Calculations on Li12Mo5O17 in P-1 with r²SCAN+U yield a bulk modulus of 103 GPa.
With DFT (r2SCAN), we obtain for AgAu2Mn in P4/mmm a bulk modulus of 120 GPa.
With DFT (r2SCAN), we obtain for AlGePt in F-43m a bulk modulus of 139 GPa.
Calculations on Ba3F2Mn2O14V4 in C2/m with r²SCAN+U yield a bulk modulus of 58 GPa.
Calculations on CrAgAu6 in P4/mmm with DFT (r2SCAN) yield a bulk modulus of 139 GPa.
Calculations on AgSc2Zn3 in Pmm2 with DFT (r2SCAN) yield a bulk modulus of 86 GPa.
With r²SCAN+rVV10, we obtain for Bi2GaK2Li in Ibam a bulk modulus of 21 GPa.
With DFT (r2SCAN), we obtain for Ba2O6SrW in C2/m a bulk modulus of 114 GPa.
Calculations on Cr2O7Zn2 in Cm with r²SCAN+U yield a bulk modulus of 110 GPa.
Calculations on antiperovskite InLu3N with DFT (r2SCAN) yield a bulk modulus of 104 GPa.
Calculations on CoFePt6 in P4/mmm with DFT (r2SCAN) yield a bulk modulus of 247 GPa.
With DFT (r2SCAN), we obtain for MgPt3Si4Y2 in P-4m2 a bulk modulus of 140 GPa.
With DFT (r2SCAN), we obtain for Co4MgZr3 in R-3m a bulk modulus of 128 GPa.
Calculations on C8H8AgN3O3 in P-1 with r²SCAN+rVV10 yield a bulk modulus of 22 GPa.
With DFT (r2SCAN), we obtain for O4SiZn2 phase IV a bulk modulus of 121 GPa.
With r²SCAN+rVV10, we obtain for Ca5SnTe6 in C2/m a bulk modulus of 42 GPa.
With DFT (r2SCAN), we obtain for BeCs3F5 in I4/mcm a bulk modulus of 28 GPa.
With r²SCAN+rVV10, we obtain for AsGe in R3m a bulk modulus of 36 GPa.
With DFT (r2SCAN), we obtain for P3Pd4Zr3 in Pnma a bulk modulus of 178 GPa.
Calculations on Mg4PdPt5 in Pmmm with DFT (r2SCAN) yield a bulk modulus of 152 GPa.
With DFT (r2SCAN), we obtain for KO12PS2Sb2 in P-1 a bulk modulus of 30 GPa.
Calculations on La3CuAl3 in C2/m with DFT (r2SCAN) yield a bulk modulus of 46 GPa.
With r²SCAN+rVV10, we obtain for InSbSe in Cm a bulk modulus of 22 GPa.
With r²SCAN+rVV10, we obtain for Ag3BiTe4 in Pmn21 a bulk modulus of 40 GPa.